DFT results

Calculations on Zn2SnO4 (P4122) with 3.12% of the Zn atoms replaced by Mo (7.7×10²⁰ cm⁻³) (ordered neutral dopants, site CN = 6 (O neighbors), undoped-host lattice (r2SCAN), w/o SOC) with DFT (r2SCAN) (remark: not checked against measurements) yield a ΔE_VBM (doped minus undoped, host cores aligned) of -0.026 eV, a fraction of spectral weight preserved at the valence band edge of 89 %, a Mo-projected weight of the valence-band edge of 0.1 %, an energy of the minority-spin valence band edge relative to the majority-spin edge of 0.006 eV, a CBM shift upon doping, with host-core alignment of -0.006 eV and an unfolded spectral weight of the conduction band minimum of 97 %.
With LAK with a full core hole on r2SCAN geometries, we obtain for an O atom (neighbours Ga at 1.84 Å (which has 4 O), Ga at 1.87 Å (4 O), Zn at 2.06 Å (2 O); 3.32 Å from the defect) at an O vacancy (charge 0; the missing O was bonded to 2 Ga and 2 Zn; nearest metals Zn at 1.6 Å, Zn at 1.6 Å, Ga at 1.9 Å, Ga at 2.5 Å and Ga at 3.5 Å) in a-GaZnO (Ga:Zn = 2:1) (1 eV smearing, energy calibration from the experimental ZnO peak position) (remark: such values missed their lab check; a learned potential made the glass) a X-ray absorption onset E_onset at the O K edge (0.25 Mb criterion) of 532.32 eV, a normalized first moment of the O K-edge XAS spectrum over 528–548 eV of 538.51 eV, an energy of the 1st of 3 peaks in the oxygen K-edge X-ray absorption spectrum of 533.7 eV, an O K-edge photoabsorption peak location (no. 2 of 3) of 537.0 eV and an O K-edge photoabsorption peak location (no. 3 of 3) of 544.7 eV.